(101) surface of α-cristobalite SiO₂ with a single-silanol density of 4.9 nm⁻², N atom (in a molecule with no bond to the surface; bonded to 2 C and Si; accepting an H bond from O) of intact adsorbed SiH3(NiPr2), 0.61 nm⁻² coverage by r²SCAN ΔSCF on r²SCAN+rVV10 geometries (remark: its lab check passed, but had no case like this) → N 1s core-electron binding energy (CEBE) from the adsorbate-free substrate's vacuum level on a scale anchored to one measured line 404.11 eV